oxygen-vacancy–fluorine complex near the interface of an amorphous HfO2 film on amorphous In2O3 (distance from interface 1 into the amorphous HfO2: 2.0 Å) was studied in DFT (r2SCAN) (remark: one site in one model; a lower structure may be missing; not checked against measurements), where its E_bind of F (isolated-atom reference, positive = stable against loss of the atom), EF at the amorphous In2O3 VBM equals 3.83 eV, its dissociation energy for release of a free F atom, EF at midgap of a-In2O3 equals 4.39 eV and its energy released on binding a free F atom, with the Fermi level at the conduction-band minimum of amorphous In2O3 equals 4.95 eV.